Computed values

1. Si-I, N in an interstitial position, charge 0, spin 1/2, about Cs symmetry, nucleus: Si with 1 N at 1.77 Å and 3 Si at 2.33 to 2.46 Å, 3.01 Å from the atom with the most spin: hybrid DFT (HSE06) (remark: the isotropic part lacks core polarization) eigenvalue of A(²⁹Si) closest to zero -52.8 MHz, median-magnitude eigenvalue of A(²⁹Si) -53.7 MHz, largest-magnitude principal value of the ²⁹Si hyperfine tensor -57.7 MHz
2. 4H-SiC (P63mc), O on C's site, 4H polytype, charge +1, spin 1/2, on the hexagonal site of C, about Cs symmetry, nucleus: Si with 4 C at 1.87 to 1.89 Å, 2.89 Å from the atom with the most spin: hybrid DFT (HSE06) (remark: the isotropic part lacks core polarization) eigenvalue of A(²⁹Si) closest to zero -20.4 MHz, median-magnitude eigenvalue of A(²⁹Si) -21.5 MHz, largest-magnitude principal value of the ²⁹Si hyperfine tensor -26.8 MHz
3. β-N4Si3, complex formed by B on the Si site and C on the N site, charge +1, spin 1/2, on the N site with 3 Si at a mean 1.73 Å, about C1 symmetry, nucleus: Si with 3 N at 1.72 to 1.73 Å and 1 C at 1.88 Å, 1.88 Å from the atom with the most spin: hybrid DFT (HSE06) (remark: the isotropic part lacks core polarization) eigenvalue of A(²⁹Si) closest to zero 31.6 MHz, median-magnitude eigenvalue of A(²⁹Si) 36.6 MHz, largest-magnitude principal value of the ²⁹Si hyperfine tensor 40.6 MHz
4. alpha-quartz O2Si (P3221, No. 154), complex formed by N on the O site and P on the Si site, charge +1, spin 1/2, about C1 symmetry, nucleus: Si with 3 O at 1.60 Å and 1 N at 1.75 Å, 1.75 Å from the atom with the most spin: hybrid DFT (HSE06) (remark: the isotropic part lacks core polarization) eigenvalue of A(²⁹Si) closest to zero 32.5 MHz, median-magnitude eigenvalue of A(²⁹Si) 32.8 MHz, largest-magnitude principal value of the ²⁹Si hyperfine tensor 33.1 MHz
5. zinc-blende GeSi, Cu on the Si site, an ordered alloy, charge -2, spin 1/2, about Cs symmetry, nucleus: Si with 4 Ge at 2.40 to 2.41 Å, 6.12 Å from the atom with the most spin, mean of 2 alike: hybrid DFT (HSE06) (remark: the isotropic part lacks core polarization) eigenvalue of A(²⁹Si) closest to zero -5.94 MHz, median-magnitude eigenvalue of A(²⁹Si) -6.20 MHz, largest-magnitude principal value of the ²⁹Si hyperfine tensor -11.1 MHz
6. sinoite (N2OSi2), complex formed by F on the O site and a N-site vacancy, charge -1, spin 1/2, about C1 symmetry, nucleus: Si with 3 N at 1.75 to 1.77 Å and 1 Si at 2.51 Å, 2.51 Å from the atom with the most spin: hybrid DFT (HSE06) (remark: the isotropic part lacks core polarization) eigenvalue of A(²⁹Si) closest to zero -500 MHz, median-magnitude eigenvalue of A(²⁹Si) -501 MHz, largest-magnitude principal value of the ²⁹Si hyperfine tensor -567 MHz